Computed values

Formula; Symmetry; System; Theory; Remark; Result
extra Sn atom in amorphous SiOₓ with x = 1.5; -; averaged over the lowest-energy site in each cell; r2SCAN+rVV10 on r2SCAN geometries; "not checked against measurements; the glass is a bond-switching model"; "(+1/+2) CTL above the VBM 0.11 eV; (0/+1) CTL above the VBM 1.29 eV"
ordered Ge0.25Si0.75; P-4m2; Cr on the Si site (CrSi), ordered alloy, Wyckoff 2g, site coordination 2 Si + 2 Ge, d_avg = 2.38 Å; HSE06; "less sure for a partly filled d or f shell; this method missed its lab check"; "(-1/0) CTL above the VBM 0.74 eV; (-1/0) CTL below the CBM 0.19 eV"
2H-WS2; P63/mmc; K on the W site (KW); HSE06; not converged with the cell's size; "(-1/0) CTL above the VBM 0.28 eV; (-1/0) CTL below the CBM 1.31 eV"
γ-InSe; R3m; Sb on Se's site, on the 3a site with 3 In neighbours at a mean 2.65 Å; HSE06; "may be too deep; not checked against measurements"; "(-1/0) CTL above the VBM 0.27 eV; (-1/0) CTL below the CBM 0.89 eV"
rhombohedral AlF3; -; Mg on the Al site (MgAl); DD-RSH-CAM; "a lower state may be missing; the host's gap may be too wide; this method missed its lab check"; "(-1/0) CTL above the VBM 4.60 eV; (-1/0) CTL below the CBM 10.92 eV"
monoclinic ZrO2; P21/c; Te on O's site, on the O site with 3 Zr neighbours at a mean 2.09 Å, net spin 1 μB at charge +1 and 0 μB at charge 0; r²SCAN; "it has rearranged away from the named sites; one charge is never the lowest (negative U); this method missed its lab check"; "(0/+1) CTL above the VBM 1.98 eV; (0/+1) CTL below the CBM 2.18 eV"
h-BN; -; Al on the B site (AlB); r2SCAN+rVV10 with HSE06 band edges + a polaron self-interaction correction; "may be too deep; the host's gap may be too narrow; the carriers may be the host's own"; "(0/+1) CTL above the VBM 0.61 eV; (0/+1) CTL below the CBM 4.91 eV"
alpha-quartz SiO2; P3221; vanadium on the Si site, total magnetic moment 0 μB for q = +1 and 1 μB for q = 0; HSE06; -; "(0/+1) CTL above the VBM 2.89 eV; (0/+1) CTL below the CBM 4.94 eV"